DFT results

Si substituting for one Rh atom 2.2 Å beneath the stepped Rh(211) surface by rev-vdW-DF2 => vertical offset of Si above the highest atoms of the clean substrate -2.24 Å, off-centre displacement of the silicon atom 0.05 Å, nearest-neighbor Si–Rh distance 2.51 Å, Bader net atomic charge Q(Si) 0.79 e, largest shift in a host atom's position 0.10 Å